Calculated properties

[DFT-r2SCAN] 1T-PdSe2 (P-3m1): hyperbolic bandwidth = 0.00 eV, C*ab = 1, lightness L* = 89, a* value = -1, yellowness (b*) = 1, smallest eigenvalue of the plasma frequency tensor = 4.40 eV
[r²SCAN+U] popovite (Cu5O10As2): ρ_calc = 5.13 g/cm3, E_hull (compound itself excluded from the hull) = 14 meV per atom
[Boltzmann equation in r²SCAN] Y6MnSi2S14 (P3): fractional contribution of intermode tunnelling to κph at room temperature from the phonon Boltzmann equation in r2SCAN = 13.74 %, average frequency-normalised phonon broadening at room temperature at the r2SCAN level = 2.0 %
[Meep, on r²SCAN] Ti2CrTe4 (C2/m): WGP ER (λ = 248 nm) = 29.6 dB, transmittance of the wire-grid polariser at a wavelength of 248 nm = 44 %
[r²SCAN, with independent particles] GaHo5S4 (I4/m): optical constant k of the film at 365 nm = 1.50, n (film, λ = 365 nm) = 1.95
[DFT-r2SCAN] ordered Cd0.2Zn0.8Se (I-4): G = 26 GPa, Young modulus = 69 GPa
[DFT-r2SCAN] FeCoSi2 (P21): G = 145 GPa, Young modulus = 361 GPa
[the Boltzmann equation for a metal (on r²SCAN's electron-phonon coupling, with PBEsol's spin-orbit correction)] LaTaSi3 (P63/mmc): electron mean free path λ (300 K) = 5.4 nm, intrinsic (phonon-limited) resistivity ρ at room temperature = 52.71 μΩ·cm, ρ(300 K) for 8 nm × 8 nm wire (r2SCAN, SOC-corrected where applicable) = 62.1 μΩ·cm, τ_Drude (300 K, r2SCAN, SOC-corrected where applicable) = 10.2 fs, maximum-to-minimum directional resistivity ratio from r2SCAN with any spin-orbit coupling correction = 1.59, lowest principal value of ρe-ph at room temperature from r2SCAN with any correction for spin-orbit interaction = 39.73 μΩ·cm
[DFT-r2SCAN] Y6CN2 (C2/m): net magnetization = 0.0 μB/atom
[DFT-r2SCAN] Zn7Ta6 (R-3m): G = 112 GPa, Young modulus = 278 GPa
[HSE06 with spin-orbit coupling where it matters, averaged at 300 K, over all directions] CaSc2O4 (Cmce): ⟨mh*⟩ (HSE06) = 1.99 m₀
[DFT-r2SCAN] Y2Rh3Ga5 (Ibam), (211) surface: work function Φ = 4.0 eV
[optB86b-vdW] AlRa2 (C2/m): enthalpy of formation = 0.0 eV per atom
[r²SCAN+U] V2MgO5 (Cmcm): phonon mean free path at 50% cumulative lattice thermal conductivity at room temperature (BTE, r2SCAN+U) = 29.3 nm, four-phonon contribution to the total scattering rate of heat-carrying phonons at room temperature (BTE, r2SCAN+U) = 20.0 %, enhancement of lattice thermal conductivity by isotopic purification at room temperature (r2SCAN+U) = 0.3 %
[PBE0] zircon-type ZrSiO4: high-frequency relative permittivity = 3.67, frequency of the lowest Γ-point optical mode = 146 cm-1, highest Γ-point phonon frequency including LO–TO splitting = 1111 cm-1; vs lab value: electronic permittivity 3.84 (zircon, above 10^12 Hz)
[AMSET without the carriers' screening of phonons (r²SCAN's bands fitted to HSE06's, with spin-orbit coupling)] MgAg2SiSe4 (Pc), temperature: 600, bands: hse06, carriers: electrons, doping: 19: S (AMSET, ne = 10¹⁹ cm⁻³, T = 600 K) = -185 uV/K, AMSET-calculated power factor (PF) at 600 K, maximised over electron concentration = 4.2 μW/(cm K²), maximum n-type power factor along the best axis at 600 K (AMSET) = 4.4 μW/(cm K²), n-type power factor anisotropy at 600 K (AMSET, best-axis peak over worst-axis value at the same doping) = 1.1, maximum figure of merit zT under electron doping at 600 K using an assumed lattice thermal conductivity = 0.21
[DFT-HSE06] Mn2InW3Se8 (Cm): calculated VBM–CBM gap = 0.6 eV
[DFT-r2SCAN] RuCuO4 (Pnc2): hyperbolic bandwidth = 0.00 eV, C*ab = 12, lightness L* = 77, a* value = 3, yellowness (b*) = 12, smallest eigenvalue of the plasma frequency tensor = 1.52 eV
[DFT-r2SCAN] In8Te (I4/mmm): enthalpy of formation = 0.0 eV per atom
[DFT-r2SCAN] rutile RuO2: G = 109 GPa, Young modulus = 288 GPa
[DFT-r2SCAN] Zr2Ca3O7 (I4/mmm): net magnetization = 0.0 μB/atom
[DFT-r2SCAN] VAg6F12 (R-3), (01-12) facet: specific surface energy = 0.3 J/m2
[DFT-r2SCAN] CsCrN2 (Fd-3m): net magnetization = 0.2 μB/atom
[DFT-r2SCAN] Au2Ag3Ba3 (Cmcm), (010) facet: work function Φ = 2.5 eV
[DFT-r2SCAN] Sc3Ho2Se6 (C2/m): intrinsic coherence length ξ0 from r²SCAN = 2006 nm, defect-free London length λL with the r2SCAN functional = 58 nm, λ⟨ω²⟩ (r2SCAN) = 137 meV², logarithmic moment ω_log of the Eliashberg spectral function at the r2SCAN level = 16.0 meV
[Boltzmann equation in r²SCAN+rVV10, with Ra's mass set to 137.3] MgSrRaP2 (Cmc21), temperature: 300, mass of: Ra, mass: 137.3: coherence fraction κC/(κP + κC) at room temperature from r2SCAN BTE calculations with one element's mass modified = 4.51 %, four-phonon contribution to the total scattering rate of heat-carrying phonons at room temperature with one element's mass modified (BTE, r2SCAN) = 5.1 %, mean free path Λ50 at which the normalized cumulative κ_lat reaches 0.5 (r²SCAN BTE, one element's mass modified, T = 300 K) = 27.8 nm, a-axis lattice thermal conductivity κ_lat at room temperature with mass substitution on one element (r2SCAN, phonon BTE) = 3.60 W m-1 K-1, b-axis lattice thermal conductivity at room temperature (BTE, r2SCAN) with the atomic mass of one element changed = 1.40 W m-1 K-1, r²SCAN Boltzmann transport lattice thermal conductivity κ_lat along c at room temperature with an artificial mass for one element = 2.47 W m-1 K-1
[DFT-HSE06] BeAg2GeO4 (Pc): calculated smallest direct gap = 2.49 eV
[DFT-r2SCAN] HfZrW4 (F-43m): ρ_calc = 15.14 g/cm3, E_hull (compound itself excluded from the hull) = 0 meV per atom, total density of states (TDOS) at EF = 0.38 per eV per atom
[DFT-r2SCAN] HgAg2GeTe2S2 (C2): G = 14 GPa, Young modulus = 39 GPa
[r²SCAN+rVV10] SiS2O8 (C2/c): volume = 12 Å³ per atom
[r²SCAN+D4] AlGeSe3 (R-3): volume = 23 Å³ per atom
[r²SCAN+rVV10] ordered AlSb0.5P0.5 (I-42d): max. principal κL (300 K, BTE, r2SCAN) = 32.55 W m-1 K-1